According to optB88-vdW//rev-vdW-DF2, CHCHCHCHCHO(ads) → CHCHCHCHCO(ads) + H(ads) on the Pt(111) surface (remark: not checked against measurements) has a reaction energy (each species adsorbed separately) of -0.39 eV.
At the PBE0-D3(BJ)/SMD//B3LYP-D4 level, Si–O bond cleavage in Si(OH)2F-OSi(OH)3 (a cluster model of SiO2) by H3PO4 in aqueous solution (etchant at 1 mol/L, no additional explicit waters, associative path) (remark: this method missed its lab check) shows a Gibbs energy of the product complex relative to the separated reactants (25 °C) of 10.7 kJ/mol.
According to HSE06 (relaxed in HSE06), F on O's site in amorphous In-Ga-Zn oxide (In:Ga:Zn = 10:1:1) (at an O site originally bonded to In at 2.09 Å, In at 2.15 Å, In at 2.26 Å, In at 2.42 Å, Fermi level at the conduction band minimum, against ½F2 and ½O2) (remark: a learned potential made the glass; not checked against measurements; one site in one model; the ion has left its site, so it's more like an interstitial near a neutral vacancy) has a formation energy (charge -1) of 0.50 eV.
At the r²SCAN+rVV10 level, an adsorbed 2-atom Ni cluster on hydroxylated monoclinic-phase HfO2(-111) carrying 2.3 terminal and 2.3 bridging OH per nm² (most stable isomer lying flat on the surface) shows a shortest Ni-Ni distance within the cluster of 2.21 Å, a shortest distance to a surface O atom of 1.91 Å, a net Bader charge on the cluster of 0.22 e, a net Hirshfeld spin moment on the cluster of 2.0 μB and an adhesion energy against the free cluster frozen in this shape (positive if bound) of 3.58 eV.